DFT results

Nb2MoW in Ama2
functional: WC
N(E) within ~0.4 eV of EF: 0.982 states/eV per atom

Be2Ge2PBi3 in C2
functional: LDA
N(E) within ~0.4 eV of EF: 0.099 states/eV per atom

Ti2Pd in Fmmm
functional: HSE
N(E) within ~0.4 eV of EF: 0.502 states/eV per atom
highest Gamma-point phonon wavenumber of the calculated cell: 336.5 1/cm

NbTaSi in I4/mmm
functional: GGA-PBEsol
N(E) within ~0.4 eV of EF: 0.551 states/eV per atom
highest Gamma-point phonon wavenumber of the calculated cell: 391.3 1/cm

Ni3AgAu2In6 in R-3
functional: GGA-PBEsol
N(E) within ~0.4 eV of EF: 0.459 states/eV per atom

LuHfGe4 in Pm
functional: optB88-vdW
N(E) within ~0.4 eV of EF: 0.316 states/eV per atom

TiRuPtAl in I-4m2
functional: r²SCAN
N(E) within ~0.4 eV of EF: 0.297 states/eV per atom
highest Gamma-point phonon wavenumber of the calculated cell: 388.7 1/cm

ordered Ta0.25Nb0.75C in I4/mmm
functional: r²SCAN
N(E) within ~0.4 eV of EF: 0.341 states/eV per atom
highest Gamma-point phonon wavenumber of the calculated cell: 599.8 1/cm